DFT results

hydroxylated monoclinic HfO2(-111) slab carrying 2.3 terminal OH groups, 2.3 bridging OH groups and 2.3 H2O molecules per square nanometer of surface, F atom (bonded to C; one of 6 alike) of intact adsorbed hexafluoroacetylacetone (enol), 0.76 nm⁻² coverage / PBEsol ΔSCF on r2SCAN+rVV10 geometries (remark: its lab check passed, but had no case like this; at best metastable, as a reacted form is lower; a bond of the surface opens) / E_B(F 1s) (adsorbate-free surface E_vac = 0, calibrated to one experimental line) 692.61 eV
BN [F-43m], C on N's site next to interstitial H, charge 0, Cs symmetry, atom: the defect's H, with 1 C and 2 B as neighbours / DFT-r2SCAN / single-atom spring constant k_max along the stiffest direction with all other atoms clamped 36.0 eV/Å² / on-site force constant along the intermediate principal axis (all other atoms fixed) 9.72 eV/Å² / smallest eigenvalue of the on-site force-constant matrix with all other atoms held fixed 0.80 eV/Å² / harmonic zero-point energy difference (H minus D) 89 meV